DFT results

HSE06+D3(BJ) gives Hf2SnS2Se4 (P3m1) (-1% uniaxial strain along [11-20]) a theoretical smallest direct gap of 1.882 eV, an energy relative to the unstrained cell of 0.945 meV/atom and a uniaxial stress, positive in tension of -1.321 GPa.

r²SCAN+D3(BJ) gives Al2B3P4As (R3m) a volume of 15 Å³/atom.